Simulation summary

Within LDA, the B1 KI(001) surface (10.5 Å thick film) is found to have an ionization potential of 5.89 eV. In the lab, KI (Fm-3m) shows an ionisation energy of 7.19 eV (photoelectric threshold).